DFT results

[GGA-PBEsol] scheelite-type sodium perrhenate, +1.2% biaxial strain in the (001) plane: ε⊥ (normal to the (001) plane) = -1.013 %
[GGA-PBE] Al5 Cu1 Mo1 W1 (P4/mmm), -0.8% biaxial strain in the (001) plane (remark: doubtful): ε⊥ (normal to the (001) plane) = 0.289 %
[r²SCAN] CuAu-ordered GaAs0.5Sb0.5 (P-4m2), +1.2% biaxial strain in the (001) plane: ε⊥ (normal to the (001) plane) = -1.027 %
[GGA-PBE] Nb1 O6 Pb2 Zr1 (P4/mmm), -1.5% biaxial strain in the (001) plane: ε⊥ (normal to the (001) plane) = 1.081 %
[GGA-PBE] Cd2 S3 Zn1 (I-4m2), +1.5% biaxial strain in the (001) plane: ε⊥ (normal to the (001) plane) = -1.974 %
[LDA] PZT 50/50 (P4mm), -0.5% biaxial strain in the (001) plane: ε⊥ (normal to the (001) plane) = 0.707 %
[GGA-PBE] C2 N4 Nb3 Zr3 (P4mm), +3% biaxial strain in the (001) plane: ε⊥ (normal to the (001) plane) = -1.153 %
[GGA-PBE] Ruddlesden–Popper Sr4V3O10, +1% biaxial strain in the (001) plane: ε⊥ (normal to the (001) plane) = -0.789 %